DFT results

orthorhombic NiPd6Ga2 in Fmmm, No. 69; r2SCAN; plasma frequency 4.07 eV; rms Fermi velocity 4.90 ×10⁵ m/s; resistivity times mean free path 15.8 ×10⁻¹⁶ Ω m²; lowest plasma frequency 3.78 eV; highest plasma frequency 4.56 eV; resistivity times mean free path along best axis 12.8 ×10⁻¹⁶ Ω m²
trigonal CsNaSeF6 in P312, No. 149; HSE06; computed least direct gap 5.86 eV; computed band gap with spin-orbit coupling 5.70 eV
La2Cu3Zn in Fmmm; r2SCAN; interband ε2 (0.5 eV) 71; interband ε2 (0.75 eV) 63; interband ε2 (1 eV) 51; interband ε2 (1.25 eV) 37; interband ε2 (1.5 eV) 21; interband ε2 (2 eV) 6.8
monoclinic Sc5SbTe5 in C2/m, No. 12; r2SCAN+rVV10; plasma frequency 3.08 eV; rms Fermi velocity 4.96 ×10⁵ m/s; resistivity times mean free path 26.9 ×10⁻¹⁶ Ω m²; lowest plasma frequency 2.71 eV; highest plasma frequency 3.33 eV; resistivity times mean free path along best axis 23.7 ×10⁻¹⁶ Ω m²
monoclinic Y6NiS5 in C2/m, No. 12; r2SCAN; formation energy -1.97 eV/atom
tetragonal Au3Cd5 in I4/mcm, No. 140; r2SCAN; interband ε2 (0.5 eV) 98; interband ε2 (0.75 eV) 83; interband ε2 (1 eV) 73; interband ε2 (1.25 eV) 80; interband ε2 (1.5 eV) 51; interband ε2 (2 eV) 21
NaPdUS3 in Cmcm; r2SCAN; electron effective mass 5.40 m_e
triclinic C18H12O4S4 in P-1, No. 2; r2SCAN+rVV10; hole mass (at 6° from b) 0.96 m_e; hole mass (at 18° from [1−11]) 7.6 m_e; hole mass (at 23° from [10−1]) 31 m_e